Simulation summary

With HSE, we obtain for Mg2ThKP2N (space group P4/nmm) a calculated direct gap Eg^dir of 2.10 eV. With r²SCAN, we obtain for Bi2Nb4Ta9Ba (space group P4/nmm) (ISPIN = 1) a V/N of 22.7 Å^3/atom. Calculations on Bi3VO7 (space group P-1) with r²SCAN yield a magnetization M of 0.00 μB/atom. With r²SCAN, we obtain for Al14Co16SiB (space group Cmmm) a largest atom-resolved magnetic moment of 0.60 μ_B, a μ0M of 0.00 T and a spin polarization ratio at the Fermi energy (absolute value) of 0.00 %. Calculations on the (001) surface of CaWO4 (space group I41/a) with r²SCAN yield an IP of 7.87 eV. Calculations on the InPt (11-20) surface (space group P6_3/mmc) with r²SCAN yield an E_vac − EF of 4.39 eV. Calculations on Gd2GaHf3N3 (space group Cmcm) with r²SCAN yield a bulk modulus B0 of 159 GPa. With a learned potential, on a structure that the potential relaxed and DFT didn't, we obtain for Zr2SiN4 (space group Fd-3m) an equilibrium volume V0 from ML force field relaxation only (no DFT relaxation) of 11.70 Å^3/atom, a ΔEf with both energy and relaxation from an ML potential instead of DFT of -1.229 eV atom⁻¹ and a MLP-predicted formation energy with respect to competing phases for a structure relaxed by the MLP only, without DFT of 318 meV per atom. With the study of doping limits (r2SCAN, against HSE06's band edges), we obtain for Ca2OSe (space group Pmmm) a p-type Fermi-level pinning energy above the valence-band maximum of -0.60 eV and an n-type Fermi-level pinning position below the conduction band edge of -0.89 eV. With r²SCAN, we obtain for Al15Lu17O48 (space group P-1) a magnetization M of 0.00 μB/atom. With GGA-PBEsol, we obtain for Hf2In2BaRb3SbO12 (space group P3m1) a formation enthalpy of -2.27 eV atom⁻¹. With r²SCAN, we obtain for Mn5Al4Bi (space group P4/nmm) a shear modulus of 31 GPa and a Young's modulus of 78 GPa. Calculations on BiNbZr (space group I4/mmm) with r2SCAN+rVV10 yield a shear modulus of 30 GPa and a Young's modulus of 84 GPa. Calculations on NaTaNb12O33 (space group Amm2) with r²SCAN yield a shear modulus of 36 GPa and a Young's modulus of 92 GPa. With r²SCAN, we obtain for TiRbO2 (space group R-3m) a bulk modulus B0 of 111 GPa. With r²SCAN, we obtain for the (0001) surface of Sc2CBi (space group R-3m) (remark: on the Sc side of (0001), nearest to Sc) a kinetic barrier to dissociative adsorption of H2 gas with the r2SCAN meta-GGA of 0.14 eV and a transition-state energy ETS for dissociative adsorption of H2 (r²SCAN) of 0.14 eV.